NbSSe (space group P63mc), 2D sheet, layer number N = 1 by PBE+D3(BJ) (remark: doubtful) -> WF 5.60 eV
(100)-oriented ordered Hf0.5Zr0.5O2 surface (space group Cmmm), 3.5 Å thick film by rev-vdW-DF2 -> WF 6.14 eV
(001)-oriented lacunar spinel Mo4GaSe8 surface, 5.1 Å thick film by GGA-PBEsol -> WF 4.77 eV
WMo2 (space group I4/mmm), (110) surface, 11.1 Å film by GGA-PBEsol -> WF 4.68 eV
(001)-oriented B20 PtAl surface (space group P213), 12.2 Å thick film by r²SCAN -> WF 4.51 eV
ordered FeS0.5Se0.5 (space group P21/m), 2D sheet, N = 2 layers by LDA (remark: doubtful) -> WF 4.87 eV
YSb, (001) film, about 12 Å thick, with La for the outermost Y by GGA-PBEsol -> WF 3.79 eV
(110)-oriented ordered Zr0.5Ti0.5Si2 surface (space group F222), 4.2 Å thick film by GGA-PBEsol -> WF 3.60 eV